At the AM05 level, a neutral vacancy on the Ti sublattice (V_Ti) in Cr2MnTi [F-43m, No. 216] (32-atom supercell) shows a density of states within about 0.4 eV of the Fermi level of 0.914 states/eV per atom, a spin polarisation near the Fermi level of -0.10 %, a net spin moment of the cell of 0.270 μB and a largest spin moment on one atom of 0.052 μB.

At the PBEsol level, FeGe2In3Sc3 [P-62m, No. 189] shows a computed band gap of 0.0 eV.

At the HISS level, a neutral vacancy on the Sc sublattice (V_Sc) (16-fold site) in Cu7Sc3Zn2 [C2/m, No. 12] (36-atom supercell) shows a density of states within about 0.4 eV of the Fermi level of 0.470 states/eV per atom.

According to r²SCAN, Mg4NiRh [P4/mmm, No. 123] has a computed band gap of 0.0 eV.

At the PBEsol level, a Sn atom occupying a Mg lattice site (Sn_Mg) (next to 6 Mg and 8 Sc) in AlMg5Sc6 [Cmmm, No. 65] (1 out of 15) shows a density of states within about 0.4 eV of the Fermi level of 0.926 states/eV per atom.

According to HSE06, CuMnBiSe3 [P21/m] (remark: not the ground state) has a formation energy of -0.5 eV per atom.

At the r²SCAN-L level, P substituting for S (next to 5 Cd and 1 Sn) in Cd3SnS4 [P4/mmm] (1 in 16) (remark: doubtful: it includes the strain energy of another functional's geometry) shows a substitution energy of 1.4 eV.

According to r²SCAN, a Pt atom occupying a Si lattice site (Pt_Si) in Mg2O4Si [Cmc21, No. 36] (1 out of 10) has a lattice constant a of 2.788 Å, a lattice constant b of 9.410 Å, a lattice constant c of 9.425 Å, a mean distance from the doped site to its 6 nearest neighbours of 2.009 Å and a change in volume per atom of 1.850 %.